compound  case  method  remark  minimum principal component of the elastic dipole tensor, charge state +1, Fermi level at the valence band maximum (positive for expansion) [eV]  median eigenvalue of P_ij for q = +1 and E_F = E_v (positive = lattice expansion) [eV]  largest principal value of the elastic dipole tensor in charge state +1 with the Fermi level at the VBM (positive for lattice expansion) [eV]
4H-SiC  (Cl_C–O_i) defect complex, lowest-energy configuration for each charge state  HSE06  not checked against measurements  18.6  26.2  34.7